compound & system & theory & remark & result \\
\hline
substitutional F at the O site in a-InGaZnO with In:Ga:Zn = 5:1:6 & at an O site originally bonded to Zn at 1.94 Å, Zn at 1.97 Å, Zn at 2.03 Å, In at 2.10 Å & r²SCAN & a learned potential made the glass; not checked against measurements; one site in one model & energy of reaction of ½F$_{2}$ with the oxygen vacancy of charge 0 to give a filled site of charge +1 (Fermi level at the bottom of the conduction band, negative if energetically favourable) -5.30 eV; energy of reaction of ½F$_{2}$ with the oxygen vacancy of charge +2 to give a filled site of charge +1 (Fermi level at the bottom of the conduction band, negative if energetically favourable) -4.22 eV \\
substitutional F at the O site in amorphous Ga$_{2}$O$_{3}$ & at an O site originally bonded to Ga at 1.82 Å, Ga at 1.91 Å, Ga at 1.95 Å & DD-PBE0 & a learned potential made the glass; not checked against measurements; one site in one model & energy of reaction of ½F$_{2}$ with the oxygen vacancy of charge 0 to give a filled site of charge +1 (Fermi level at the bottom of the conduction band, negative if energetically favourable) -3.58 eV; energy of reaction of ½F$_{2}$ with the oxygen vacancy of charge +2 to give a filled site of charge +1 (Fermi level at the bottom of the conduction band, negative if energetically favourable) -5.66 eV \\
N_O defect in amorphous InGaZnO$_{4}$ with a low mass density of 4.75 g cm⁻³ & at an O site originally bonded to Ga at 1.86 Å, Ga at 1.89 Å, In at 2.23 Å & HSE06 (relaxed in HSE06) & a learned potential made the glass; not checked against measurements, and a related check on crystals missed; one site in one model & energy of reaction of ½N$_{2}$ with the oxygen vacancy of charge 0 to give a filled site of charge -1 (Fermi level at the bottom of the conduction band, negative if energetically favourable) -0.42 eV; energy of reaction of ½N$_{2}$ with the oxygen vacancy of charge +2 to give a filled site of charge -1 (Fermi level at the bottom of the conduction band, negative if energetically favourable) -0.97 eV \\
substitutional F at the O site in a-InGaZnO with In:Ga:Zn = 3:1:1 & at an O site originally bonded to In at 2.09 Å, In at 2.12 Å, In at 2.15 Å & HSE06 & a learned potential made the glass; not checked against measurements; one site in one model & energy of reaction of ½F$_{2}$ with the oxygen vacancy of charge +2 to give a filled site of charge +1 (Fermi level at the bottom of the conduction band, negative if energetically favourable) -4.27 eV \\
F on O's site in amorphous In-Ga-Zn oxide (In:Ga:Zn = 1:3:6) & at an O site originally bonded to Zn at 1.92 Å, Zn at 1.97 Å, Ga at 2.03 Å, In at 2.23 Å & r²SCAN & a learned potential made the glass; not checked against measurements; one site in one model; a lower form of another sort isn't counted & energy of reaction of ½F$_{2}$ with the oxygen vacancy of charge 0 to give a filled site of charge +1 (Fermi level at the bottom of the conduction band, negative if energetically favourable) -4.45 eV \\
Cl on O's site in amorphous In-Ga-Zn oxide (In:Ga:Zn = 1:4:1) & at an O site originally bonded to Zn at 1.96 Å, Zn at 1.98 Å, Ga at 2.02 Å, In at 2.17 Å & HISS & a learned potential made the glass; not checked against measurements; one site in one model & energy of reaction of ½Cl$_{2}$ with the oxygen vacancy of charge 0 to give a filled site of charge +1 (Fermi level at the bottom of the conduction band, negative if energetically favourable) -1.39 eV; energy of reaction of ½Cl$_{2}$ with the oxygen vacancy of charge +2 to give a filled site of charge +1 (Fermi level at the bottom of the conduction band, negative if energetically favourable) -2.50 eV \\
substitutional nitrogen impurity (N_O) in an amorphous oxide of In and Zn in the atomic ratio 1:1 & at an O site originally bonded to Zn at 1.93 Å, In at 2.11 Å, In at 2.13 Å, In at 2.62 Å & HSE06 (relaxed in HSE06) & a learned potential made the glass; not checked against measurements, and a related check on crystals missed; one site in one model & energy of reaction of ½N$_{2}$ with the oxygen vacancy of charge 0 to give a filled site of charge -1 (Fermi level at the bottom of the conduction band, negative if energetically favourable) 0.84 eV; energy of reaction of ½N$_{2}$ with the oxygen vacancy of charge +2 to give a filled site of charge -1 (Fermi level at the bottom of the conduction band, negative if energetically favourable) 0.84 eV \\
substitutional fluorine impurity (F_O) in an amorphous oxide of In and Ga in the atomic ratio 1:2 & at an O site originally bonded to Ga at 1.86 Å, Ga at 1.87 Å, Ga at 2.06 Å & HISS & a learned potential made the glass; not checked against measurements; one site in one model & energy of reaction of ½F$_{2}$ with the oxygen vacancy of charge 0 to give a filled site of charge +1 (Fermi level at the bottom of the conduction band, negative if energetically favourable) -4.53 eV; energy of reaction of ½F$_{2}$ with the oxygen vacancy of charge +2 to give a filled site of charge +1 (Fermi level at the bottom of the conduction band, negative if energetically favourable) -4.84 eV \\
substitutional nitrogen impurity (N_O) in an amorphous oxide of In and Zn in the atomic ratio 2:1 & at an O site originally bonded to In at 2.05 Å, In at 2.11 Å, In at 2.13 Å & DD-PBE0 & a learned potential made the glass; not checked against measurements, and a related check on crystals missed; one site in one model & energy of reaction of ½N$_{2}$ with the oxygen vacancy of charge 0 to give a filled site of charge -1 (Fermi level at the bottom of the conduction band, negative if energetically favourable) 0.70 eV; energy of reaction of ½N$_{2}$ with the oxygen vacancy of charge +2 to give a filled site of charge -1 (Fermi level at the bottom of the conduction band, negative if energetically favourable) 0.45 eV \\
substitutional N at the O site in a-InGaZnO with In:Ga:Zn = 3:2:1 & at an O site originally bonded to Ga at 1.85 Å, Ga at 1.88 Å, In at 2.20 Å & DD-PBE0 & a learned potential made the glass; not checked against measurements, and a related check on crystals missed; one site in one model & energy of reaction of ½N$_{2}$ with the oxygen vacancy of charge 0 to give a filled site of charge -1 (Fermi level at the bottom of the conduction band, negative if energetically favourable) -0.24 eV; energy of reaction of ½N$_{2}$ with the oxygen vacancy of charge +2 to give a filled site of charge -1 (Fermi level at the bottom of the conduction band, negative if energetically favourable) -0.23 eV \\
substitutional fluorine impurity (F_O) in an amorphous oxide of In and Ga in the atomic ratio 3:1 & at an O site originally bonded to Ga at 1.82 Å, In at 2.23 Å, In at 2.24 Å & r²SCAN & a learned potential made the glass; not checked against measurements; one site in one model & energy of reaction of ½F$_{2}$ with the oxygen vacancy of charge 0 to give a filled site of charge +1 (Fermi level at the bottom of the conduction band, negative if energetically favourable) -4.91 eV; energy of reaction of ½F$_{2}$ with the oxygen vacancy of charge +2 to give a filled site of charge +1 (Fermi level at the bottom of the conduction band, negative if energetically favourable) -4.63 eV \\
substitutional Cl at the O site in a-InGaZnO with In:Ga:Zn = 4:1:1 & at an O site originally bonded to Zn at 1.96 Å, In at 2.09 Å, In at 2.14 Å, In at 2.20 Å & r²SCAN & a learned potential made the glass; not checked against measurements; one site in one model; includes a lasting rearrangement of the glass & energy of reaction of ½Cl$_{2}$ with the oxygen vacancy of charge 0 to give a filled site of charge +1 (Fermi level at the bottom of the conduction band, negative if energetically favourable) -2.08 eV; energy of reaction of ½Cl$_{2}$ with the oxygen vacancy of charge +2 to give a filled site of charge +1 (Fermi level at the bottom of the conduction band, negative if energetically favourable) -1.30 eV \\
substitutional F at the O site in a-InGaZnO with In:Ga:Zn = 4:2:3 & at an O site originally bonded to Ga at 1.83 Å, Zn at 2.03 Å, In at 2.18 Å & DD-PBE0 & a learned potential made the glass; not checked against measurements; one site in one model & energy of reaction of ½F$_{2}$ with the oxygen vacancy of charge 0 to give a filled site of charge +1 (Fermi level at the bottom of the conduction band, negative if energetically favourable) -4.69 eV; energy of reaction of ½F$_{2}$ with the oxygen vacancy of charge +2 to give a filled site of charge +1 (Fermi level at the bottom of the conduction band, negative if energetically favourable) -5.38 eV \\
substitutional chlorine impurity (Cl_O) in an amorphous oxide of In and Ga in the atomic ratio 2:1 & mean over sites & r²SCAN & a learned potential made the glass; not checked against measurements; only 4 of 8 sites gave a value; the sites that gave a value needn't be typical & energy of reaction of ½Cl$_{2}$ with the oxygen vacancy of charge 0 to give a filled site of charge +1 (Fermi level at the bottom of the conduction band, negative if energetically favourable) -2.21 eV; energy of reaction of ½Cl$_{2}$ with the oxygen vacancy of charge +2 to give a filled site of charge +1 (Fermi level at the bottom of the conduction band, negative if energetically favourable) -1.10 eV \\
substitutional Cl at the O site in a-InGaZnO with In:Ga:Zn = 10:1:1 & at an O site originally bonded to Ga at 1.84 Å, In at 2.04 Å, In at 2.14 Å & HSE06 & a learned potential made the glass; not checked against measurements; one site in one model; includes a lasting rearrangement of the glass & energy of reaction of ½Cl$_{2}$ with the oxygen vacancy of charge 0 to give a filled site of charge +1 (Fermi level at the bottom of the conduction band, negative if energetically favourable) -1.63 eV; energy of reaction of ½Cl$_{2}$ with the oxygen vacancy of charge +2 to give a filled site of charge +1 (Fermi level at the bottom of the conduction band, negative if energetically favourable) -1.51 eV \\
substitutional fluorine impurity (F_O) in an amorphous oxide of In and Ga in the atomic ratio 1:5 & at an O site originally bonded to Ga at 1.85 Å, Ga at 1.85 Å, Ga at 1.89 Å & HISS & a learned potential made the glass; not checked against measurements; one site in one model & energy of reaction of ½F$_{2}$ with the oxygen vacancy of charge 0 to give a filled site of charge +1 (Fermi level at the bottom of the conduction band, negative if energetically favourable) -4.04 eV; energy of reaction of ½F$_{2}$ with the oxygen vacancy of charge +2 to give a filled site of charge +1 (Fermi level at the bottom of the conduction band, negative if energetically favourable) -5.48 eV \\
substitutional nitrogen impurity (N_O) in an amorphous oxide of Ga and Zn in the atomic ratio 5:1 & at an O site originally bonded to Ga at 1.81 Å, Ga at 1.87 Å, Ga at 1.96 Å & r²SCAN & a learned potential made the glass; not checked against measurements, and a related check on crystals missed; one site in one model & energy of reaction of ½N$_{2}$ with the oxygen vacancy of charge 0 to give a filled site of charge -1 (Fermi level at the bottom of the conduction band, negative if energetically favourable) -0.26 eV; energy of reaction of ½N$_{2}$ with the oxygen vacancy of charge +2 to give a filled site of charge -1 (Fermi level at the bottom of the conduction band, negative if energetically favourable) -1.43 eV \\
substitutional N at the O site in a-InGaZnO with In:Ga:Zn = 1:3:2 & at an O site originally bonded to Ga at 1.89 Å, Zn at 1.99 Å, Zn at 1.99 Å, Zn at 2.00 Å & DD-PBE0 & a learned potential made the glass; not checked against measurements, and a related check on crystals missed; one site in one model & energy of reaction of ½N$_{2}$ with the oxygen vacancy of charge 0 to give a filled site of charge -1 (Fermi level at the bottom of the conduction band, negative if energetically favourable) -0.53 eV; energy of reaction of ½N$_{2}$ with the oxygen vacancy of charge +2 to give a filled site of charge -1 (Fermi level at the bottom of the conduction band, negative if energetically favourable) -1.08 eV \\
substitutional F at the O site in amorphous In$_{2}$O$_{3}$ & at an O site originally bonded to In at 2.17 Å, In at 2.18 Å, In at 2.29 Å, In at 2.37 Å & HSE06 & a learned potential made the glass; not checked against measurements; one site in one model & energy of reaction of ½F$_{2}$ with the oxygen vacancy of charge +2 to give a filled site of charge +1 (Fermi level at the bottom of the conduction band, negative if energetically favourable) -3.48 eV \\
N on O's site in amorphous In-Zn oxide (In:Zn = 1:5) & at an O site originally bonded to Zn at 1.98 Å, Zn at 2.01 Å, In at 2.16 Å, In at 2.23 Å & HSE06 & a learned potential made the glass; not checked against measurements, and a related check on crystals missed; one site in one model & energy of reaction of ½N$_{2}$ with the oxygen vacancy of charge 0 to give a filled site of charge -1 (Fermi level at the bottom of the conduction band, negative if energetically favourable) 0.37 eV; energy of reaction of ½N$_{2}$ with the oxygen vacancy of charge +2 to give a filled site of charge -1 (Fermi level at the bottom of the conduction band, negative if energetically favourable) 0.27 eV \\
substitutional F at the O site in a-InGaZnO with In:Ga:Zn = 2:3:1 & at an O site originally bonded to Ga at 1.94 Å, Ga at 2.06 Å, In at 2.23 Å, In at 2.37 Å & HSE06 (relaxed in HSE06) & a learned potential made the glass; not checked against measurements; one site in one model & energy of reaction of ½F$_{2}$ with the oxygen vacancy of charge 0 to give a filled site of charge +1 (Fermi level at the bottom of the conduction band, negative if energetically favourable) -4.72 eV; energy of reaction of ½F$_{2}$ with the oxygen vacancy of charge +2 to give a filled site of charge +1 (Fermi level at the bottom of the conduction band, negative if energetically favourable) -4.77 eV \\
substitutional fluorine impurity (F_O) in an amorphous oxide of In and Zn in the atomic ratio 1:3 & at an O site originally bonded to Zn at 1.93 Å, Zn at 1.96 Å, In at 2.17 Å, Zn at 2.19 Å & HISS & a learned potential made the glass; not checked against measurements; one site in one model & energy of reaction of ½F$_{2}$ with the oxygen vacancy of charge 0 to give a filled site of charge +1 (Fermi level at the bottom of the conduction band, negative if energetically favourable) -5.02 eV; energy of reaction of ½F$_{2}$ with the oxygen vacancy of charge +2 to give a filled site of charge +1 (Fermi level at the bottom of the conduction band, negative if energetically favourable) -5.07 eV \\
substitutional N at the O site in a-InGaZnO with In:Ga:Zn = 1:1:2 & at an O site originally bonded to Ga at 1.90 Å, Zn at 2.08 Å, In at 2.09 Å, Zn at 2.25 Å & DD-PBE0 & a learned potential made the glass; not checked against measurements, and a related check on crystals missed; one site in one model & energy of reaction of ½N$_{2}$ with the oxygen vacancy of charge 0 to give a filled site of charge -1 (Fermi level at the bottom of the conduction band, negative if energetically favourable) -0.39 eV; energy of reaction of ½N$_{2}$ with the oxygen vacancy of charge +2 to give a filled site of charge -1 (Fermi level at the bottom of the conduction band, negative if energetically favourable) -1.42 eV \\
substitutional F at the O site in a-InGaZnO with In:Ga:Zn = 2:1:1 & at an O site originally bonded to Zn at 1.98 Å, In at 2.07 Å, In at 2.15 Å, In at 2.28 Å & HSE06 (relaxed in HSE06) & a learned potential made the glass; not checked against measurements; one site in one model & energy of reaction of ½F$_{2}$ with the oxygen vacancy of charge 0 to give a filled site of charge +1 (Fermi level at the bottom of the conduction band, negative if energetically favourable) -3.95 eV; energy of reaction of ½F$_{2}$ with the oxygen vacancy of charge +2 to give a filled site of charge +1 (Fermi level at the bottom of the conduction band, negative if energetically favourable) -4.35 eV \\